one Pb atom on free-standing monolayer h-BN with a six-atom hole (one ring), at the transition state for passing through by r2SCAN+rVV10 -> distance from the sheet's mid-plane 0.00 Å, Bader charge of Pb 0.85 e, Hirshfeld moment of Pb 0.00 μB, net spin moment 0.0 μB, shortest Pb-N distance 2.18 Å, deformation energy of the sheet 1.10 eV
rock salt ZnO with Se on 2.08% of the anion sites, stress-free, Zn48O47Se cell by r2SCAN (remark: not checked against measurements) -> lattice constant a 4.295 Å
α-cristobalite SiO2(101) surface with 4.9 single silanol groups/nm², reaction O-As(NMe2)2* + H2O → O-As(NMe2)(OH)* + HNMe2 (co-reactant's ligand exchange; following O-H* + As(NMe2)3 → O-As(NMe2)2* + HNMe2; the grafted As is bonded to one O of the surface), 1.63 nm² cell by HSE06-D3(BJ)//r2SCAN+rVV10 (remark: r2SCAN+rVV10 missed its lab check on barriers) -> activation barrier (from the adsorbed state) 1.20 eV, transition-state energy (relative to the separated reactants) 0.44 eV, reverse barrier (from the adsorbed products) 0.03 eV
Al1 N1, (Ga_Al + Ti_Al) complex, charge +1, atom: Ga with 4 N at 1.93 to 1.99 Å, part of the defect by r2SCAN -> Bader charge of Ga (ground state) 1.60 e